First-principles data

B₃P₂Sb (P3m1), Si_{P} defect (site 4 of 4), substitution level 1/16
functional: r2SCAN+rVV10
calculated maximum bandgap in the neighbourhood of the Fermi energy: 0.349 eV
calculated E_gap (HOMO-LUMO): 0.000 eV

Mg₃N₄SnSr (Cm)
functional: HSE06
calculated maximum bandgap in the neighbourhood of the Fermi energy: 2.043 eV
calculated E_gap (HOMO-LUMO): 2.043 eV

Bi2Se3O10 (C2/c)
functional: DD-RSH-CAM
calculated maximum bandgap in the neighbourhood of the Fermi energy: 6.100 eV
calculated E_gap (HOMO-LUMO): 6.100 eV

GeI₃In (Cmcm)
functional: HSE06
calculated maximum bandgap in the neighbourhood of the Fermi energy: 2.268 eV
calculated E_gap (HOMO-LUMO): 2.268 eV

Cd₅Mg₂Te₇ (R3m)
functional: PBEsol
calculated maximum bandgap in the neighbourhood of the Fermi energy: 0.966 eV
calculated E_gap (HOMO-LUMO): 0.966 eV

ordered W₀.₂₅Mo₀.₇₅S₀.₅Se₁.₅ (Pm), neutral Va_{Mo} defect (site 3 of 3), 24-atom host supercell
functional: HSE06
remark: doubtful: the cell, or its vacuum, may be too small for this result
calculated maximum bandgap in the neighbourhood of the Fermi energy: 0.322 eV
calculated E_gap (HOMO-LUMO): 0.322 eV

ordered Ge₀.₇₅Si₀.₂₅ (Pmc2₁), neutral Va_{Ge} defect (site 2 of 3), 32-atom host supercell
functional: HSE06
remark: doubtful: a label or description may not fit the structure that was computed
calculated maximum bandgap in the neighbourhood of the Fermi energy: 0.218 eV
calculated E_gap (HOMO-LUMO): 0.000 eV

O₆Ti₂V (P4₂/mnm), neutral Va_{O} defect (site 2 of 2), 36-atom host supercell
functional: HSE03
remark: doubtful
calculated maximum bandgap in the neighbourhood of the Fermi energy: 0.884 eV

GaNbO4 (C2/m), Al substituting for Ga, 1 in 6
functional: r2SCAN
calculated maximum bandgap in the neighbourhood of the Fermi energy: 4.034 eV
calculated E_gap (HOMO-LUMO): 4.034 eV

MoN₃Y (Ama2), neutral Yᵢ defect, 30-atom host supercell
functional: PBEsol
calculated maximum bandgap in the neighbourhood of the Fermi energy: 0.757 eV
calculated E_gap (HOMO-LUMO): 0.000 eV

As₂GeMg (I-42d)
functional: HSE06
calculated maximum bandgap in the neighbourhood of the Fermi energy: 1.511 eV
calculated E_gap (HOMO-LUMO): 1.511 eV

MoO₃ (P1), neutral Va_{O} defect (site 12 of 12), 32-atom host supercell
functional: HSE06
calculated maximum bandgap in the neighbourhood of the Fermi energy: 1.965 eV
calculated E_gap (HOMO-LUMO): 0.000 eV
total spin magnetic moment of the cell: 0.000 μB
largest local magnetic moment (spin contribution): 0.000 μB
experiment: undoped MoO3 (Pnma): band gap 2.9 eV (direct)